DFT results

We ran HSE on Ni₈BC₃ (#89) (remark: doubtful: the cell and its end members may not have kept one structure) and found that its mixing energy relative to Ni₂B and Ni₂C in the I4/mcm structure is 23.59 meV atom⁻¹.